First-principles data

We ran DFT (PBEsol) on Al diffusion along the coincidence interface of Ru(0001) with Si-terminated 3C-SiC(111) (4:3 coincidence cell, rotation angle 30°, SiC strained by 1.4% and 1.4%) (remark: the same calculation in r2SCAN missed its lab check; an idealized interface; metastable, as the host can rebuild around the defect) and found that its energy of the Al interstitial or interstitialcy above the most stable state of Al there is 3.17 eV.